Calculated properties

compound  space group  system  theory  remark  result
the reaction Ir(cyclo[CCHCHCHCH])* → Ir* + cyclo[CCHCHCHCH]* on Si-terminated IrSi(011) (axes b < a < c) precovered with 15.3 Si per nm²  -  1.57 nm² cell  rev-vdW-DF2  this method puts whole depositions too far uphill; an adsorbed state may be short-lived; the surface itself rearranges; the layer is metastable  surface reaction energy ΔE, each adsorbate in its own cell -0.43 eV
bare InP(110)  -  reaction InCl(g) → InCl* (adsorption of a growth species), cell area 1.47 nm²  rev-vdW-DF2//r²SCAN+rVV10  not checked against measurements  adsorption energy (negative = exothermic) -1.42 eV
the second transition state in the aqueous cleavage of the Si-Si bond of SiF3-Si(SiH3)(GeH3)2 (a cluster model of SiGe) by OH⁻  -  3 further explicit waters, etchant at 1 mol/L, associative path; at this point: Si-Si breaks  ωB97M-V/SMD//B3LYP-D4  -  Si(central)–Si(leaving) Wiberg index 0.20; partial charge on the central Si from IAO population analysis 2.02 e; IAO atomic charge on the departing Si atom -0.42 e
a free-standing (100) film of 6 cation layers cut from α-PbO2-type (Pbcn) TiO2  -  indexed on a 4.5 × 5.5 × 4.9 Å cell, with 1 HF taken up on each face per 27 Å² cell  r²SCAN+rVV10  the same calculation in HSE06 missed its lab check; sensitive to the arrangement of H; the k-mesh can miss a band edge  IE from the bulk valence band edge (two-face mean) 8.32 eV
amorphous In-Zn-O with In:Zn = 1:3  -  O atom (bonded to 3 In and 1 Zn; 3.77 Å from the defect) at an O vacancy (charge +2; the missing O was bonded to 2 In and 2 Zn; nearest metals In at 2.4 Å, In at 2.5 Å, Zn at 2.5 Å, Zn at 2.9 Å and Zn at 2.9 Å)  r²SCAN  not checked against measurements; a learned potential made the glass; without the cell's charged background, about 0.2 eV higher per unit of positive charge; with the core hole its sign may differ  O 1s XPS binding energy shift (initial-state approximation) referenced to the mean of all O sites in the defect-free film 0.01 eV; initial-state ΔBE(O 1s) vs. the same atom without the defect 0.08 eV
amorphous HfO2 with 6.7 OH groups/nm²  -  Si atom (bonded to 3 H and N) of intact adsorbed SiH3(NEt2), coverage 0.84 × 10¹⁴ cm⁻²  r²SCAN ΔSCF on r²SCAN+rVV10 geometries  not checked against measurements; one small patch, and a learned potential made the glass  core-level Si 2p3/2 binding-energy shift (relative to Si bonded to 3 H and N in gaseous SiH3(NEt2)) -0.84 eV; initial-state part of the Si 2p3/2 shift (relative to Si bonded to 3 H and N in gaseous SiH3(NEt2)) 0.53 eV; final-state (screening) part of the Si 2p3/2 shift (relative to Si bonded to 3 H and N in gaseous SiH3(NEt2)) -1.37 eV
bare Mo(110)  -  one impact of a neutral 5 eV Cl atom, incident along the normal, on a line that passes 0.87 Å from Mo at the top and 0.84 Å from Mo 2.1 Å below the top, slab at 0 K, at the moment of the greatest force on the projectile  RPBE on r²SCAN geometries  not checked against measurements; one trajectory, not a mean  PE vs. resting slab + distant projectile 2.15 eV
MgO  Fm-3m  Ga on Mg's site next to Li on Mg's site, charge -1, spin 1/2, about C2v symmetry, nucleus: Ga with 4 O at 2.03 to 2.19 Å, part of the defect and with the most spin  r²SCAN on HSE06 geometries  this charge is never the stable one  e²qQ/h for ⁶⁹Ga 9.20 MHz; spin density integrated over the atom's Voronoi cell 0.391 electrons
O vacancy near the interface of orthorhombic HfO2(100) on amorphous SiO2  -  1.8 Å into the orthorhombic HfO2 from interface 1, total charge 0, reaction: the O vacancy + H2 → 2 H on its cations  r²SCAN + transition-state theory with a kT/h prefactor  one path at one site in one model; an end point may not be fully relaxed; more than one step, with one saddle converged; not checked against measurements  common logarithm of the forward rate coefficient in s⁻¹, with zero-point correction, at 125 °C 8.3; common logarithm of the forward rate coefficient in s⁻¹, with zero-point correction, at 400 °C 10.4
ZrN  Fm-3m  B trapped at a vacancy of Zr, B next to 3 N  r²SCAN  -  smallest ħω of the three localized B modes in a rigid host lattice 74 meV; second-lowest of the three local vibrational mode energies of B (host atoms fixed) 95 meV; vibrational quantum hν of B in a rigid host (stiffest of three modes) 95 meV
(101)-oriented alpha-cristobalite SiO2 with 4.9 Q3 Si-OH surface sites per nm²  -  band of the Si-O stretch of O bonded to Hf and Si (mixed with the Hf-O stretch of O bonded to Hf and Si; one mode per cell) at the reacting site after the step O-HfCl3* + O → O-HfOCl2* + Cl (earlier: HfCl4 binds at O-H and loses Cl as HCl), 1.6 nm² surface cell  GGA-PBEsol  the product may have lower forms  avg. bond length (stretching bonds) 1.631 angstrom
pristine nickel (111) substrate  -  surface Ni atom (bonded to 9 Ni, and to Zn of the adsorbate; level with the adsorbate-free surface's top heavy atom; one of 3 alike) beside the adsorbed product of the step ZnEt2 → ZnEt* + Et*, coverage 1.20 × 10¹⁴ cm⁻²  r²SCAN+rVV10  the product may have lower forms  smallest bond length d(Ni–Ni) 2.40 angstrom; d_max(Ni–Ni) 2.46 angstrom; Ni–Zn bond length to the adsorbate 2.45 angstrom
gaseous Si(OH)2(OMe)  -  name: dihydroxo(methoxo)silicon  G0W0@ωB97X-D3(BJ)//ωB97X-D3(BJ)  not checked against measurements  electron binding energy of occupied level 1, numbered downward from the highest with degenerate levels taken together 8.2 eV; electron binding energy of occupied level 2, numbered downward from the highest with degenerate levels taken together 11.3 eV; electron binding energy of occupied level 3, numbered downward from the highest with degenerate levels taken together 11.5 eV; electron binding energy of occupied level 4, numbered downward from the highest with degenerate levels taken together 12.1 eV; electron binding energy of occupied level 5, numbered downward from the highest with degenerate levels taken together 12.5 eV; electron binding energy of occupied level 6, numbered downward from the highest with degenerate levels taken together 12.8 eV
luzonite Ga0.75Al0.25As  -  Pt in an interstitial position (Pt_i), chemically ordered alloy  HSE  a lower state may be missing; this method missed its lab check on levels  0–0 transition energy for electron capture starting from charge state +1 1.44 eV; dFC (electron capture, initial charge state +1) 0.20 eV; mean phonon energy ħω for electron capture at q = +1 23 meV; S (Huang–Rhys, lower bound) for e⁻ capture at q = +1 8.4; classical ΔEb for nonradiative electron capture at charge +1 1.98 eV; peak emission energy Eem for electron capture at charge +1 (if radiative) 1.24 eV
ruthenium  Fm-3m  fully relaxed (111)[11-2] shear deformation  GGA-PBEsol  the same calculation in r2SCAN missed its lab check; in r2SCAN an instability sets in before the peak  ideal shear strength (first maximum of the true stress) 24.6 GPa
gaseous Mn(CF3)(CO)5  -  name: pentacarbonyl(trifluoromethyl)manganese  binary-encounter-Bethe (BEB) theory on G0W0 levels//ωB97X-D3(BJ)  not checked against measurements  maximum of the total ionization cross section σ_ion(E) for electron collisions 23.3 Å²; electron energy at the ionization cross section maximum 103 eV
ordered Hf0.5Zr0.5O2  Pc  Mg substituting for Hf next to Ti substituting for Hf (Mg_Hf–Ti_Hf), ordered alloy, ground-state structure in each charge state  HSE  the pair may not be bound; its two charges lie on unlike sites or axes; not checked against measurements  transition level ε(-2/-3) measured from the VBM 4.14 eV; pressure dependence of the (-2/-3) level above EV, d(ET − EV)/dP 22 meV/GPa; ∂(E_CBM − ε(-2/-3))/∂P -11 meV/GPa
vapor-phase oxidative addition (OA) step CoH(PF3)3 + H2 → CoH3(PF3)3  -  -  transition-state theory with Eckart tunneling on r²SCAN-D4//ωB97X-D3(BJ)  the same calculation in ωB97M-V missed its lab check on rates; in ωB97M-V at 300 °C it's limited by collisions, so only an upper bound; overstated, as the saddle lies below the reactants; may be far slower at low pressure  base-10 logarithm of the limiting high-pressure rate constant k∞ in cm³ molecule⁻¹ s⁻¹ at 100 °C -8.8; base-10 logarithm of the limiting high-pressure rate constant k∞ in cm³ molecule⁻¹ s⁻¹ at 200 °C -8.8; base-10 logarithm of the limiting high-pressure rate constant k∞ in cm³ molecule⁻¹ s⁻¹ at 300 °C -8.7; base-10 logarithm of the limiting high-pressure rate constant k∞ in cm³ molecule⁻¹ s⁻¹ at 400 °C -8.7
EtCpH adsorbed on Ir(100)  -  EtCpH: 1-ethylcyclopentadiene  optB88-vdW//rev-vdW-DF2  the same calculation in rev-vdW-DF2 missed its lab check on binding energies  free energy of adsorption with harmonic vibrational contributions at 200 °C and 10 Pa -1.56 eV; free energy of adsorption with harmonic vibrational contributions at 300 °C and 10 Pa -1.25 eV; free energy of adsorption with harmonic vibrational contributions at 400 °C and 10 Pa -0.95 eV
alpha-alumina  -  Si substituting for Al next to Zn substituting for Al (Si_Al–Zn_Al), lowest-energy configuration for each charge state  HSE  the pair may not be bound; its two charges lie on unlike sites or axes; not checked against measurements  transition level ε(0/-2) measured from the VBM 7.41 eV; pressure dependence of the (0/-2) level above EV, d(ET − EV)/dP 41 meV/GPa; ∂(E_CBM − ε(0/-2))/∂P 10 meV/GPa
aqueous cleavage of the Si-Si bond of Si(OH)F-Si on an edge of a ten-atom silicon cage capped with H, as on a (100) face (a cluster model of silicon), by water (helped by NH3)  -  3 additional explicit water molecules, 1 M etchant, associative mechanism  ωB97M-V/C-PCM//B3LYP-D4  this method missed its lab check  maximum Gibbs energy rise from the reactants or any minimum to a later transition state at 25 °C 50.7 kJ/mol; decadic logarithm of the Eyring–Polanyi rate per bond in s⁻¹ at 25 °C with etchant at 1 mol dm⁻³ 3.9
one Re atom on free-standing monolayer 1H-WSe2 with two neighbouring empty Se columns  -  -  RPBE on r²SCAN+rVV10 geometries  not checked against measurements; leaving the opening costs more; at its deepest site the atom has taken the place of one W, which it pushed off  through-sheet diffusion barrier from the deepest site 0.91 eV
trinickel silicide  Pm-3m  vacancy-mediated Fe diffusion, Ni-site species + V_Ni pair, chemical-potential range cut off by elemental precipitation or spontaneous vacancies, stability against other compounds not imposed  RPBE on r²SCAN geometries  the same calculation in r2SCAN missed its lab check; an upper bound; diffusion in real samples may be far faster  diffusion activation energy at the equilibrium vacancy concentration under Ni-rich conditions 2.33 eV; diffusion activation energy at the equilibrium vacancy concentration under Si-rich conditions 1.76 eV
wurtzite gallium nitride  P6_3mc  Mg substituting for Ga (Mg_Ga), charge -1, C3v symmetry, local vibrational mode: the 2nd highest of 2, in a phonon gap  r²SCAN  its lab check passed, but had no case like this  harmonic wavenumber shift Δν̃ of the ²⁶Mg-labelled defect relative to the ²⁴Mg defect -5.1 cm^-1